Relaxed structures from a DFT study of one Cd atom on free-standing pristine monolayer GaSe

They can include metastable forms and reference structures, such as a clean host or a free molecule. Learned potentials proposed many of the starting structures, and made any amorphous part.

A slab (CdGa32Se32), relaxed in r2SCAN+rVV10:
65
Lattice="15.0029 0 0 -7.5014 12.9929 0 0 0 19" pbc="T T F"
Se 1.855 1.087 5.64
Se 5.609 1.086 5.633
Se 9.356 1.085 5.631
Se 13.11 1.087 5.643
Se -0.019 4.335 5.638
Se 3.731 4.338 5.633
Se 7.483 4.336 5.632
Se 11.235 4.339 5.631
Se -1.894 7.584 5.638
Se 1.856 7.585 5.639
Se 5.605 7.584 5.631
Se 9.361 7.584 5.632
Se -3.77 10.833 5.639
Se -0.019 10.832 5.638
Se 3.733 10.833 5.638
Se 7.483 10.834 5.642
Ga -0.018 2.171 6.799
Ga 3.735 2.172 6.789
Ga 7.483 2.17 6.79
Ga 11.228 2.173 6.789
Ga -1.894 5.418 6.795
Ga 1.856 5.418 6.795
Ga 5.608 5.419 6.79
Ga 9.358 5.419 6.79
Ga -3.77 8.667 6.795
Ga -0.019 8.667 6.796
Ga 3.733 8.667 6.795
Ga 7.482 8.663 6.788
Ga -5.644 11.915 6.8
Ga -1.894 11.915 6.795
Ga 1.857 11.916 6.795
Ga 5.607 11.914 6.801
Ga -0.018 2.172 9.232
Ga 3.737 2.174 9.219
Ga 7.483 2.171 9.222
Ga 11.227 2.174 9.218
Ga -1.894 5.418 9.227
Ga 1.857 5.418 9.227
Ga 5.608 5.419 9.222
Ga 9.358 5.419 9.222
Ga -3.77 8.667 9.227
Ga -0.019 8.667 9.227
Ga 3.733 8.667 9.227
Ga 7.483 8.661 9.218
Ga -5.643 11.915 9.233
Ga -1.894 11.916 9.227
Ga 1.857 11.916 9.227
Ga 5.606 11.914 9.233
Se 1.864 1.092 10.388
Se 5.608 1.09 10.381
Se 9.357 1.09 10.382
Se 13.102 1.093 10.385
Se -0.019 4.337 10.39
Se 3.734 4.336 10.38
Se 7.483 4.336 10.379
Se 11.232 4.336 10.381
Se -1.895 7.584 10.385
Se 1.857 7.584 10.384
Se 5.609 7.583 10.382
Se 9.357 7.583 10.381
Se -3.769 10.832 10.389
Se -0.018 10.833 10.385
Se 3.731 10.832 10.39
Se 7.484 10.825 10.387
Cd 14.985 0.004 13.369

A slab (CdGa32Se32), relaxed in r2SCAN+rVV10:
65
Lattice="15.0029 0 0 -7.5014 12.9929 0 0 0 19" pbc="T T F"
Se 1.873 1.083 5.597
Se 5.626 1.082 5.594
Se 9.374 1.082 5.594
Se 13.126 1.083 5.597
Se -0.002 4.33 5.597
Se 3.75 4.332 5.593
Se 7.5 4.331 5.597
Se 11.25 4.332 5.593
Se -1.877 7.581 5.594
Se 1.874 7.581 5.593
Se 5.625 7.579 5.596
Se 9.375 7.579 5.596
Se -3.751 10.827 5.594
Se -0.001 10.828 5.596
Se 3.748 10.827 5.594
Se 7.5 10.826 5.592
Ga -0.001 2.166 6.756
Ga 3.751 2.167 6.751
Ga 7.5 2.165 6.754
Ga 11.249 2.167 6.751
Ga -1.878 5.415 6.751
Ga 1.876 5.415 6.751
Ga 5.624 5.414 6.754
Ga 9.376 5.414 6.754
Ga -3.752 8.662 6.753
Ga -0.001 8.662 6.752
Ga 3.749 8.662 6.753
Ga 7.5 8.663 6.754
Ga -5.628 11.908 6.75
Ga -1.877 11.91 6.753
Ga 1.874 11.91 6.753
Ga 5.625 11.909 6.751
Ga -0.002 2.166 9.189
Ga 3.752 2.167 9.182
Ga 7.5 2.166 9.185
Ga 11.248 2.167 9.183
Ga -1.879 5.416 9.183
Ga 1.876 5.416 9.182
Ga 5.624 5.414 9.186
Ga 9.376 5.414 9.186
Ga -3.752 8.662 9.185
Ga -0.002 8.662 9.184
Ga 3.749 8.662 9.185
Ga 7.5 8.663 9.186
Ga -5.627 11.908 9.182
Ga -1.877 11.911 9.185
Ga 1.874 11.911 9.185
Ga 5.624 11.907 9.182
Se 1.877 1.081 10.343
Se 5.624 1.083 10.343
Se 9.375 1.083 10.343
Se 13.123 1.081 10.343
Se -0.001 4.335 10.343
Se 3.748 4.331 10.344
Se 7.5 4.331 10.343
Se 11.252 4.331 10.345
Se -1.877 7.58 10.343
Se 1.874 7.58 10.342
Se 5.624 7.58 10.343
Se 9.375 7.58 10.343
Se -3.753 10.828 10.343
Se -0.002 10.828 10.342
Se 3.75 10.828 10.343
Se 7.5 10.829 10.344
Cd -0.002 2.166 13.408

A slab (CdGa32Se32), relaxed in r2SCAN+rVV10:
65
Lattice="15.0029 0 0 -7.5014 12.9929 0 0 0 19" pbc="T T F"
Se 1.846 1.067 5.593
Se 5.595 1.067 5.593
Se 9.347 1.066 5.589
Se 13.096 1.066 5.589
Se -0.031 4.315 5.587
Se 3.72 4.314 5.593
Se 7.472 4.315 5.587
Se 11.222 4.315 5.591
Se -1.906 7.563 5.591
Se 1.845 7.564 5.589
Se 5.595 7.564 5.589
Se 9.347 7.563 5.591
Se -3.781 10.81 5.588
Se -0.03 10.811 5.589
Se 3.72 10.811 5.59
Se 7.47 10.811 5.589
Ga 11.222 2.149 6.748
Ga -0.032 2.15 6.747
Ga 7.473 2.15 6.747
Ga -1.905 5.397 6.749
Ga 1.843 5.398 6.746
Ga 5.597 5.398 6.746
Ga 9.346 5.397 6.749
Ga -3.781 8.646 6.749
Ga -0.03 8.646 6.748
Ga 3.72 8.646 6.748
Ga 7.471 8.646 6.748
Ga -5.656 11.892 6.747
Ga -1.906 11.892 6.747
Ga 1.845 11.894 6.748
Ga 5.596 11.894 6.748
Ga 3.72 2.149 6.753
Ga 3.72 2.149 9.186
Ga 11.222 2.149 9.18
Ga -0.033 2.15 9.178
Ga 7.474 2.15 9.178
Ga -1.905 5.397 9.181
Ga 1.842 5.399 9.178
Ga 5.598 5.399 9.178
Ga 9.346 5.397 9.181
Ga -3.781 8.646 9.181
Ga -0.03 8.646 9.179
Ga 3.72 8.645 9.179
Ga 7.471 8.646 9.179
Ga -5.657 11.891 9.178
Ga -1.905 11.891 9.178
Ga 1.845 11.894 9.179
Ga 5.596 11.894 9.179
Se 1.841 1.064 10.339
Se 5.599 1.064 10.339
Se 9.346 1.066 10.338
Se 13.097 1.066 10.338
Se -0.03 4.314 10.34
Se 3.72 4.319 10.339
Se 7.47 4.314 10.34
Se 11.222 4.314 10.338
Se -1.906 7.563 10.338
Se 1.845 7.563 10.338
Se 5.596 7.563 10.338
Se 9.346 7.563 10.338
Se -3.781 10.812 10.34
Se -0.03 10.811 10.338
Se 3.72 10.811 10.337
Se 7.471 10.811 10.338
Cd 3.725 2.154 13.413

A slab (CdGa32Se32), relaxed in r2SCAN+rVV10:
65
Lattice="15.0029 0 0 -7.5014 12.9929 0 0 0 19" pbc="T T F"
Se 7.644 10.744 6.89
Se 5.626 1.068 7.007
Se 9.362 1.091 7.042
Se 13.145 1.097 6.993
Se 0.025 4.32 7.018
Se 3.773 4.317 7.021
Se 7.513 4.337 7.007
Se 11.277 4.367 6.953
Se -1.843 7.56 7.023
Se 1.897 7.562 7.015
Se 9.407 7.562 7.048
Se -3.721 10.808 7.047
Se -0.019 10.786 6.954
Se 3.748 10.804 6.996
Se 1.89 1.038 7.066
Se 5.672 7.587 7.065
Ga 5.786 11.819 8.028
Ga 0.014 2.157 8.183
Ga 3.766 2.152 8.188
Ga 7.476 2.179 8.171
Ga 11.25 2.223 8.154
Ga -1.859 5.394 8.172
Ga 1.899 5.4 8.178
Ga 5.644 5.406 8.188
Ga 9.409 5.386 8.167
Ga -3.71 8.637 8.191
Ga 0.025 8.655 8.172
Ga 3.764 8.652 8.182
Ga 7.558 8.671 8.22
Ga -5.606 11.855 8.22
Ga -1.837 11.895 8.167
Ga 1.824 11.883 8.155
Ga 4.009 12.84 9.636
Ga 3.754 2.149 10.619
Ga -0.011 2.163 10.61
Ga 7.466 2.185 10.597
Ga 11.24 2.325 10.629
Ga -1.848 5.399 10.613
Ga 1.9 5.401 10.606
Ga 5.641 5.417 10.618
Ga 9.41 5.381 10.599
Ga -3.699 8.631 10.619
Ga 0.026 8.642 10.613
Ga 3.747 8.671 10.61
Ga 1.729 11.839 10.63
Ga -1.832 11.897 10.599
Ga 7.598 8.654 10.678
Cd 6.08 11.651 10.67
Ga -5.572 11.828 10.678
Se 9.354 1.095 11.71
Se 1.871 1.053 11.754
Se 5.63 1.065 11.771
Se 13.098 1.159 11.757
Se 0.033 4.326 11.765
Se 3.77 4.319 11.774
Se 7.518 4.336 11.771
Se 11.273 4.406 11.85
Se 9.448 7.504 11.768
Se -1.83 7.551 11.773
Se 1.896 7.553 11.767
Se 5.649 7.596 11.754
Se -3.651 10.802 11.768
Se -0.057 10.769 11.849
Se 3.671 10.815 11.753
Se 7.861 10.619 12.11

A slab (CdGa32Se32), relaxed in r2SCAN+rVV10:
65
Lattice="15.0029 0 0 -7.5014 12.9929 0 0 0 19" pbc="T T F"
Cd 5.647 11.893 5.586
Se 1.884 1.074 8.662
Se 5.636 1.075 8.664
Se 9.387 1.075 8.662
Se 13.137 1.079 8.662
Se 0.01 4.323 8.664
Se 3.76 4.323 8.664
Se 7.511 4.323 8.664
Se 11.261 4.323 8.664
Se -1.866 7.571 8.665
Se 1.885 7.571 8.664
Se 5.636 7.572 8.662
Se 9.386 7.571 8.665
Se -3.741 10.819 8.665
Se 0.009 10.82 8.664
Se 3.757 10.817 8.662
Se 7.515 10.817 8.663
Ga 0.012 2.159 9.823
Ga 3.76 2.157 9.821
Ga 7.511 2.157 9.821
Ga 11.259 2.159 9.823
Ga -1.866 5.405 9.822
Ga 1.885 5.406 9.822
Ga 5.636 5.406 9.821
Ga 9.386 5.406 9.822
Ga -3.742 8.654 9.823
Ga 0.01 8.654 9.822
Ga 3.76 8.651 9.823
Ga 7.511 8.651 9.825
Ga -5.613 11.904 9.824
Ga -1.866 11.902 9.822
Ga 1.882 11.903 9.823
Ga 5.636 11.902 9.816
Ga 5.636 11.902 12.248
Ga 0.011 2.158 12.255
Ga 3.76 2.157 12.253
Ga 7.511 2.157 12.253
Ga 11.26 2.158 12.255
Ga -1.866 5.406 12.254
Ga 1.885 5.406 12.253
Ga 5.636 5.407 12.253
Ga 9.387 5.406 12.254
Ga -3.741 8.654 12.255
Ga 0.009 8.654 12.254
Ga 3.76 8.652 12.255
Ga 7.511 8.652 12.256
Ga -5.615 11.904 12.256
Ga -1.866 11.902 12.254
Ga 1.883 11.903 12.255
Se 1.886 1.076 13.414
Se 5.636 1.075 13.41
Se 9.385 1.075 13.414
Se 13.137 1.074 13.408
Se 0.009 4.324 13.412
Se 3.76 4.323 13.41
Se 7.511 4.323 13.41
Se 11.262 4.324 13.413
Se -1.866 7.571 13.412
Se 1.884 7.571 13.412
Se 5.635 7.57 13.414
Se 9.387 7.571 13.413
Se -3.74 10.819 13.413
Se 0.009 10.819 13.413
Se 3.761 10.82 13.408
Se 7.51 10.82 13.408

A slab (CdGa32Se32), relaxed in r2SCAN+rVV10:
65
Lattice="15.0029 0 0 -7.5014 12.9929 0 0 0 19" pbc="T T F"
Se 1.863 1.163 6.132
Se 13.136 1.162 6.132
Se 5.623 1.095 6.229
Se 9.376 1.095 6.23
Se 7.499 4.349 6.226
Se 3.757 4.388 6.221
Se 11.241 4.388 6.222
Se -3.748 10.821 6.212
Se 3.744 10.821 6.213
Se -0.002 4.403 6.259
Se -1.9 7.62 6.257
Se 1.895 7.619 6.256
Se -0.002 10.848 6.255
Se 7.499 10.753 6.421
Se 5.744 7.661 6.571
Se 9.254 7.662 6.572
Ga -0.002 2.21 7.347
Ga 3.739 2.204 7.342
Ga 11.26 2.203 7.342
Ga -5.601 11.997 7.281
Ga 5.598 11.996 7.28
Ga 7.499 2.187 7.387
Ga 5.639 5.384 7.449
Ga -1.899 5.461 7.413
Ga 1.895 5.461 7.413
Ga -0.002 8.68 7.41
Ga -1.895 11.921 7.393
Ga 1.891 11.921 7.393
Ga 9.359 5.384 7.45
Ga -3.743 8.699 7.475
Ga 3.738 8.698 7.474
Ga 7.499 8.776 8.011
Ga -5.589 12.107 9.678
Ga 5.581 12.107 9.677
Ga -0.002 2.234 9.788
Ga 3.754 2.197 9.779
Ga 7.499 2.159 9.821
Ga 11.244 2.196 9.778
Ga -1.901 5.461 9.847
Ga 1.897 5.46 9.847
Ga -0.002 8.673 9.841
Ga -1.92 11.907 9.828
Ga 1.915 11.907 9.827
Ga 5.604 5.298 9.858
Ga 9.394 5.3 9.859
Ga -3.752 8.678 9.894
Ga 3.747 8.676 9.892
Ga 7.499 8.55 10.614
Se 5.601 1.086 10.957
Se 9.397 1.086 10.956
Se 1.876 1.174 10.976
Se 13.123 1.173 10.977
Se 3.708 4.281 11.017
Se 7.499 4.275 11.045
Se 11.291 4.281 11.017
Se -0.002 4.38 10.962
Se -1.858 7.617 11.034
Se 1.853 7.617 11.034
Se -3.869 10.89 10.989
Se -0.002 10.853 10.974
Se 3.864 10.889 10.989
Se 5.432 7.364 11.094
Se 9.566 7.365 11.097
Cd 7.498 11.378 11.302
Se 7.494 9.535 12.868

A slab (CdGa32Se32), relaxed in r2SCAN+rVV10:
65
Lattice="15.0029 0 0 -7.5014 12.9929 0 0 0 19" pbc="T T F"
Se 3.708 4.365 6.95
Se 11.293 4.365 6.95
Se 7.501 11.018 6.893
Se 1.873 1.146 7.042
Se 5.613 1.118 7
Se 9.388 1.118 7.001
Se 13.127 1.145 7.043
Se 7.5 4.343 7.038
Se -0.001 4.396 7.015
Se -1.874 7.635 7.011
Se 1.872 7.635 7.013
Se 5.606 7.617 6.992
Se 9.396 7.617 6.992
Se -0.001 10.883 7.013
Se -3.782 10.891 7.061
Se 3.781 10.89 7.062
Ga 7.501 8.871 8.032
Ga -0.001 2.242 8.184
Ga 3.757 2.235 8.161
Ga 7.5 2.164 8.164
Ga 11.243 2.235 8.161
Ga 5.579 5.414 8.153
Ga 9.421 5.414 8.152
Ga -1.883 5.466 8.165
Ga 1.881 5.466 8.166
Ga -3.751 8.706 8.179
Ga -0.001 8.718 8.171
Ga 3.75 8.705 8.18
Ga -5.663 11.984 8.218
Ga -1.879 11.958 8.182
Ga 1.878 11.958 8.182
Ga 5.661 11.984 8.218
Ga 7.503 6.819 9.641
Ga 3.761 2.238 10.592
Ga 7.5 2.153 10.59
Ga 11.24 2.237 10.592
Ga -0.001 2.255 10.612
Ga 5.489 5.353 10.627
Ga 9.512 5.351 10.627
Ga -1.872 5.473 10.605
Ga 1.871 5.473 10.606
Ga -3.759 8.682 10.607
Ga -0.001 8.719 10.599
Ga 3.759 8.681 10.608
Ga -1.888 11.949 10.612
Ga 1.886 11.949 10.612
Cd 7.499 9.207 10.677
Ga -5.669 12.025 10.674
Ga 5.668 12.027 10.675
Se 7.5 4.334 11.704
Se -3.777 10.867 11.75
Se 3.775 10.867 11.749
Se 5.612 1.123 11.765
Se 9.388 1.123 11.765
Se 1.903 1.21 11.762
Se 13.098 1.211 11.763
Se 3.671 4.338 11.844
Se 11.331 4.338 11.844
Se -0.001 4.412 11.769
Se 5.571 7.542 11.76
Se 9.429 7.542 11.756
Se -1.863 7.638 11.76
Se 1.861 7.638 11.759
Se -0.001 10.878 11.768
Se 7.501 11.273 12.107

A slab (CdGa32Se32), relaxed in r2SCAN+rVV10:
65
Lattice="15.0029 0 0 -7.5014 12.9929 0 0 0 19" pbc="T T F"
Se 4.116 10.482 6.572
Se 7.932 10.668 7.002
Se 13.138 1.308 7.199
Se 5.822 7.417 7.249
Se 1.936 1.089 7.315
Se 3.813 4.307 7.313
Se 0.07 4.376 7.302
Se 9.545 7.497 7.31
Se 7.599 4.272 7.375
Se 11.3 4.332 7.4
Se -1.765 7.608 7.383
Se 1.874 7.561 7.359
Se -3.554 10.833 7.372
Se 9.394 1.044 7.495
Se 5.709 1.077 7.485
Se 0.121 10.9 7.476
Ga 3.923 8.598 8.085
Cd 5.988 11.897 8.084
Ga 7.676 8.659 8.342
Ga 0.03 2.2 8.422
Ga -5.501 11.873 8.405
Ga 3.779 2.169 8.522
Ga 5.711 5.324 8.491
Ga -1.799 5.422 8.504
Ga 1.943 5.382 8.481
Ga 9.442 5.399 8.547
Ga -3.659 8.661 8.514
Ga 7.567 2.193 8.643
Ga 11.303 2.166 8.554
Ga 0.061 8.727 8.587
Ga -1.788 11.902 8.641
Ga 3.626 11.079 8.865
Ga 1.504 12.173 9.005
Ga 3.734 8.839 10.704
Ga 7.553 8.701 10.768
Ga -5.641 11.922 10.836
Ga 5.487 11.888 10.785
Ga 0.019 2.183 10.855
Ga -1.835 5.431 10.932
Ga 1.911 5.399 10.9
Ga 5.629 5.422 10.905
Ga -3.73 8.681 10.947
Ga 3.762 2.19 10.952
Ga 11.239 2.191 10.992
Ga 9.389 5.442 10.972
Ga -0.009 8.733 11.019
Ga 7.529 2.243 11.085
Ga -1.886 11.905 11.077
Ga 1.606 12.091 11.396
Se 5.596 7.695 11.844
Se 1.976 7.635 11.935
Se 7.429 10.852 11.92
Se 13.151 1.039 11.988
Se 1.863 1.076 12.036
Se 0.037 4.331 12.076
Se 3.77 4.363 12.111
Se 11.294 4.375 12.114
Se -1.862 7.577 12.122
Se 9.36 7.633 12.063
Se -3.836 10.84 12.112
Se 3.658 10.874 12.145
Se 5.618 1.121 12.164
Se 7.488 4.445 12.172
Se 9.392 1.3 12.399
Se -0.162 10.768 12.428

A slab (CdGa32Se32), relaxed in r2SCAN+rVV10:
65
Lattice="15.0029 0 0 -7.5014 12.9929 0 0 0 19" pbc="T T F"
Se 13.145 1.205 7.003
Se 1.795 7.534 6.999
Se 9.488 7.535 7.004
Se 1.89 1.103 7.131
Se 5.642 1.094 7.123
Se 9.395 1.104 7.133
Se 0.015 4.341 7.132
Se 3.756 4.337 7.13
Se 7.528 4.337 7.131
Se 11.266 4.34 7.135
Se 5.642 7.549 7.129
Se -1.861 7.59 7.133
Se -3.726 10.83 7.131
Se 0.008 10.83 7.13
Se 3.732 10.856 7.132
Se 7.552 10.859 7.13
Ga 3.619 8.584 8.234
Ga 7.663 8.591 8.232
Ga 5.641 12.092 8.234
Ga 0.003 2.181 8.277
Ga 3.767 2.176 8.288
Ga 7.516 2.175 8.286
Ga 11.286 2.178 8.279
Ga -1.861 5.423 8.282
Ga 1.881 5.437 8.275
Ga 5.642 5.4 8.285
Ga 9.402 5.437 8.278
Ga -3.74 8.657 8.279
Ga 0.021 8.657 8.277
Ga -5.587 11.932 8.286
Ga -1.857 11.921 8.287
Ga 1.871 11.932 8.289
Cd 5.642 9.755 9.505
Ga 0.001 2.181 10.719
Ga 3.769 2.177 10.716
Ga 7.518 2.178 10.715
Ga 11.284 2.181 10.721
Ga -1.86 5.425 10.71
Ga 1.88 5.436 10.718
Ga 5.639 5.4 10.714
Ga 9.405 5.436 10.72
Ga -3.736 8.658 10.722
Ga 0.024 8.656 10.72
Ga -5.589 11.932 10.715
Ga -1.86 11.921 10.716
Ga 1.872 11.934 10.717
Ga 3.62 8.589 10.768
Ga 7.671 8.583 10.766
Ga 5.64 12.093 10.767
Se 1.889 1.105 11.868
Se 5.643 1.095 11.879
Se 9.397 1.107 11.87
Se 0.015 4.344 11.863
Se 3.754 4.339 11.87
Se 7.529 4.341 11.868
Se 11.27 4.342 11.864
Se 5.645 7.549 11.871
Se -1.857 7.588 11.864
Se -3.726 10.83 11.872
Se 0.008 10.829 11.868
Se 3.732 10.86 11.876
Se 7.553 10.858 11.871
Se 13.144 1.207 11.998
Se 1.796 7.533 11.998
Se 9.493 7.533 12.001
